* Al1 Sn1 Ti6 (P4/mmm, #123): GGA-PBEsol V/N 16.7 Å3/atom
* Li3CoO4 (Cmmm): SevenNet-l3i5 (machine-learned potential) (remark: not the ground state; without LO-TO splitting) maximum zone-center phonon frequency (no LO-TO splitting) 629 cm-1
* Ag1 Al1 S4 Si1 (I-4, #82), biaxially strained by +0.5% in the (001) plane: N12 total (electronic + ionic) dielectric constant 7.5
* Au1 Sb1 Sr2 (P4/mmm, #123): r2SCAN meta-GGA V/N 30.7 Å3/atom